DFT results

At the RPBE level, a single Co adatom on Mo(110) with 0.25 ML Ga substituted into the top layer (remark: not checked against measurements; the added element's arrangement is assumed) shows an Ea for hopping along the fast-diffusion direction of 0.713 eV and an Ea (exchange mechanism, adatom with surface atom) of 0.743 eV.